| Formula | Space group | Functional | Remark | Magnetic moment per atom [Bohr magnetons per atom] |
|---|---|---|---|---|
| FeO | P42/mmc | revPBE | not the ground state | 0.99 |